With r2SCAN+rVV10 with HSE06 band edges, we obtain for N at an interstitial site in cristobalite-like GeSe2 in I-42d (μi = μi(pure element) for every species) (remark: a lower state may be missing; not checked against measurements) a formation energy with Fermi level in mid gap of 2.25 eV and a most stable charge with Fermi level in mid gap of 0.00 e.

Calculations on a Pd atom occupying an Al lattice site in InAl3P4 in P-43m (atomically ordered alloy, each species in equilibrium with its pure elemental phase) with hybrid DFT (HSE06) (remark: a hybrid suits this metal reservoir poorly; not checked against measurements) yield a formation energy with Fermi level in mid gap of 2.47 eV, a most stable charge with Fermi level in mid gap of -1 e, a formation energy with Fermi level at valence band top (charge +1) of 2.12 eV, a formation energy with Fermi level at valence band top (charge 0) of 2.64 eV, a formation energy with Fermi level at valence band top (charge -1) of 3.67 eV and a formation energy with Fermi level at valence band top (charge -2) of 5.50 eV.

Calculations on a P atom occupying a Sb lattice site in Al8SbAs7 in F-43m (atomically ordered alloy, each species in equilibrium with its pure elemental phase) with rev-vdW-DF2 with HSE06 band edges (remark: not checked against measurements) yield a formation energy with Fermi level in mid gap of -1.42 eV and a most stable charge with Fermi level in mid gap of 0.00 e.

With rev-vdW-DF2 with HSE06 band edges, we obtain for a Ca atom occupying an Al lattice site in InAl3As4 in P-43m (atomically ordered alloy, each species in equilibrium with its pure elemental phase) (remark: not converged with the cell's size; not checked against measurements) a formation energy with Fermi level in mid gap of 0.28 eV and a most stable charge with Fermi level in mid gap of -1 e.

With rev-vdW-DF2 with HSE06 band edges, we obtain for a K atom occupying an Y lattice site in trigonal YOF (μi = μi(pure element) for every species) (remark: not checked against measurements) a formation energy with Fermi level in mid gap of 5.84 eV and a most stable charge with Fermi level in mid gap of -2 e.

Calculations on an As atom occupying a La lattice site in rhombohedral perovskite LaAlO3 (μi = μi(pure element) for every species) with hybrid DFT (HSE06) (remark: a hybrid suits this metal reservoir poorly; not checked against measurements) yield a formation energy with Fermi level in mid gap of 8.03 eV, a most stable charge with Fermi level in mid gap of 0.00 e, a formation energy with Fermi level at valence band top (charge +2) of 6.08 eV, a formation energy with Fermi level at valence band top (charge 0) of 8.03 eV, a formation energy with Fermi level at valence band top (charge -1) of 12.10 eV and a formation energy with Fermi level at valence band top (charge -2) of 16.66 eV.

Calculations on an As atom occupying a Se lattice site in orthorhombic Sb2Se3 in Pnma (4c Wyckoff site, 5 Sb neighbors at an average of 3.00 Å, chemical potentials referenced to the elemental phases (Δμi = 0)) with r2SCAN+rVV10 with HSE06 band edges (remark: not checked against measurements) yield a formation energy with Fermi level in mid gap of 1.02 eV and a most stable charge with Fermi level in mid gap of -1 e.

Calculations on a S atom occupying a Te lattice site in BiSbTe3 in P2/m (ordered alloy, 2n site, 1 Sb + 2 Bi nearest neighbours at a mean 3.04 Å, elemental reservoirs) with rev-vdW-DF2 with HSE06 band edges (remark: an unsure finite-size correction; not checked against measurements) yield a formation energy with Fermi level in mid gap of -0.08 eV and a most stable charge with Fermi level in mid gap of 0.00 e.

Calculations on a Sb atom occupying an Al lattice site in MgAl2O4 spinel (μi = μi(pure element) for every species) with r2SCAN with HSE06 band edges (remark: an unsure finite-size correction; not checked against measurements) yield a formation energy with Fermi level in mid gap of 7.10 eV and a most stable charge with Fermi level in mid gap of 2 e.

With rev-vdW-DF2 with HSE06 band edges, we obtain for an Ir atom occupying a Li lattice site in trigonal LiNbO3 (μi = μi(pure element) for every species) (remark: not checked against measurements) a formation energy with Fermi level in mid gap of 3.56 eV and a most stable charge with Fermi level in mid gap of 2 e.

Calculations on interstitial Cr in rock-salt PbSe in Fm-3m (with the pure elements as reservoirs) with r2SCAN+rVV10 with HSE06 band edges (remark: a lower state may be missing; not checked against measurements) yield a formation energy with Fermi level in mid gap of 0.96 eV and a most stable charge with Fermi level in mid gap of 1 e.

Calculations on Ba on Al's site in Al2SbAs in P-4m2 (an ordered alloy, with the pure elements as reservoirs) with r2SCAN+rVV10 with HSE06 band edges (remark: not converged with the cell's size; not checked against measurements) yield a formation energy with Fermi level in mid gap of 1.08 eV and a most stable charge with Fermi level in mid gap of 0.00 e.

Calculations on Ti at an interstitial site in Dy2O3 in Ia-3 (μi = μi(pure element) for every species) with rev-vdW-DF2 with HSE06 band edges (remark: a lower state may be missing; an unsure finite-size correction; the guest's 4f shell is frozen; not checked against measurements) yield a formation energy with Fermi level in mid gap of 0.41 eV and a most stable charge with Fermi level in mid gap of 3 e.

With hybrid DFT (HSE06), we obtain for a Si atom occupying a Pb lattice site in orthorhombic PbZrO3 (Wyckoff site 4g, coordinated by 4 O atoms, average bond length 2.50 Å, chemical potentials set to those of the pure elements) (remark: a lower state may be missing; not checked against measurements) a formation energy with Fermi level in mid gap of -2.29 eV, a most stable charge with Fermi level in mid gap of 2 e, a formation energy with Fermi level at valence band top (charge +2) of -6.22 eV, a formation energy with Fermi level at valence band top (charge 0) of -0.39 eV and a formation energy with Fermi level at valence band top (charge -2) of 7.20 eV.

Calculations on a Ru atom occupying an Al lattice site in GaAlSb2 in P-4m2 (atomically ordered alloy, each species in equilibrium with its pure elemental phase) with r2SCAN+rVV10 with HSE06 band edges (remark: not checked against measurements) yield a formation energy with Fermi level in mid gap of 2.33 eV and a most stable charge with Fermi level in mid gap of 1 e.

With hybrid DFT (HSE06), we obtain for Au at an interstitial site in Mg3CdTe4 in P-43m (atomically ordered alloy, each species in equilibrium with its pure elemental phase) (remark: a lower state may be missing; not checked against measurements) a formation energy with Fermi level in mid gap of 1.03 eV, a most stable charge with Fermi level in mid gap of 1 e, a formation energy with Fermi level at valence band top (charge +1) of -0.35 eV and a formation energy with Fermi level at valence band top (charge -1) of 3.83 eV.